DFT results

Calculations on a one-layer AgLaP2Se6 sheet adopting the CuInP2S6 structure (antipolar form, alternate rows of cells reversed, at the polar phase's lattice) with DFT-LDA (remark: not checked against measurements) yield an E − E_polar of 7.6 meV per 10-atom cell.